| Compound | Symmetry | System | Method | Volume per atom [Å³ per atom] |
|---|---|---|---|---|
| Sr₂ZnTeO₆ | C2/m | - | r2SCAN+D4 | 12.5 |
| Sr₄S₃Se | Pm-3m | - | PET-MAD-S 1.6+D3(BJ) (machine-learned potential) | 28.0 |
| Sn₂GeSi | P-4m2 | (001) plane strained biaxially by -1% | PET-OMAD-S (machine-learned potential) | 27.4 |
| Al₂In₂NP₂As | Pm | - | DFT (PBEsol) | 20.4 |
| Nb₄Rh₄Bi₃Sb | P-43m | - | r2SCAN+rVV10 | 20.5 |
| GaAl₃As₄ | P3m1 | - | rev-vdW-DF2 | 23.3 |
| TiRu₂IrAl₂ | Cmmm | - | DFT (PBEsol) | 13.6 |
| InSn₇ | I-42m | - | AM05 | 26.8 |
| BaHfP2O8 | P-3m1 | - | BEEF-vdW | 15.5 |
| Sn₂NiF₆ | P-3 | - | BEEF-vdW | 15.5 |
| MgPt2In | Pmm2 | - | PET-OMat-S (machine-learned potential) | 17.2 |
| Pd2Au | I4/mmm | - | HSE06 hybrid DFT | 15.8 |
| Rh₄Bi₄SeS₃ | R3 | - | DFT (PBEsol) | 19.5 |
| Sr₃Hg₂Mg₂P₄ | P-3m1 | - | r2SCAN+SOC | 24.6 |
| BaSr5Si2O10 | Fmm2 | -1.2% biaxial strain in the (001) plane | r2SCAN meta-GGA | 14.5 |
| Ca₂SrWO₆ | C2/m | - | HSE06 hybrid DFT | 14.0 |